Computed values

| crystal | system | functional | remark | result |
|---|---|---|---|---|
| a-InGaZnO4 obtained at a quenching rate of 3 K ps⁻¹ | Zn atom (bonded to 4 O at 1.85 to 2.09 Å), quenched structure 5, no defects | r²SCAN with semicore states | such values missed their lab check; a learned potential made the glass | ⁶⁷Zn quadrupolar coupling constant C_Q 26.6 MHz |
| amorphous In-Ga-Zn oxide (In:Ga:Zn = 3:1:2) | Zn atom (bonded to 4 O at 1.89 to 2.02 Å), defect-free, quenched sample 1 | r²SCAN with semicore states | such values missed their lab check; a learned potential made the glass | ⁶⁷Zn quadrupolar coupling constant C_Q 17.8 MHz |
| amorphous oxide with a metal composition of In:Ga:Zn = 1:1:2 | Zn atom (bonded to 4 O; 3.47 Å from the defect) at an O vacancy (charge 0; the missing O was bonded to 2 In and 2 Zn; nearest metals Zn at 1.7 Å, In at 1.8 Å, In at 2.5 Å, Zn at 2.6 Å and Zn at 3.5 Å) | LAK on r²SCAN geometries | such values missed their lab check; a learned potential made the glass | ⁶⁷Zn quadrupolar coupling constant C_Q 29.1 MHz |
| amorphous oxide with a metal composition of In:Ga:Zn = 1:1:4 | Zn atom (bonded to 4 O at 1.97 to 2.10 Å), quenched structure 2, no defects | r²SCAN with semicore states | such values missed their lab check; a learned potential made the glass | ⁶⁷Zn quadrupolar coupling constant C_Q 21.2 MHz |
| amorphous InZnO_x (In/Zn = 1/1) | Zn atom (bonded to 4 O; 2.59 Å from the defect) at interstitial H (charge -1; as a hydroxyl; nearest metals Zn at 2.4 Å, Zn at 2.6 Å, Zn at 2.7 Å, Zn at 2.7 Å and Zn at 2.9 Å) | r2SCAN | such values missed their lab check; a learned potential made the glass; it may ionize in a larger cell; metals trap two of the electrons, and in HSE06 such forms are almost never as stable as charge +1; includes a lasting rearrangement of the glass | ⁶⁷Zn quadrupolar coupling constant C_Q 27.5 MHz; electric field gradient asymmetry parameter 0.32 |
| amorphous oxide with a metal composition of In:Ga:Zn = 2:1:2 | Zn atom (bonded to 4 O at 1.82 to 2.32 Å), quenched structure 2, no defects | LAK on r²SCAN geometries | such values missed their lab check; a learned potential made the glass | ⁶⁷Zn quadrupolar coupling constant C_Q -38.9 MHz |
| amorphous In-Ga-Zn oxide (In:Ga:Zn = 2:1:1) | Zn atom (bonded to 4 O at 1.94 to 2.07 Å), defect-free, quenched sample 5 | r2SCAN | such values missed their lab check; a learned potential made the glass | ⁶⁷Zn quadrupolar coupling constant C_Q 18.4 MHz; electric field gradient asymmetry parameter 0.65 |
| amorphous In-Ga-Zn oxide (In:Ga:Zn = 2:2:1) | Zn atom (bonded to 4 O at 1.92 to 2.17 Å), defect-free, quenched sample 4 | r²SCAN with semicore states | such values missed their lab check; a learned potential made the glass | ⁶⁷Zn quadrupolar coupling constant C_Q 24.9 MHz |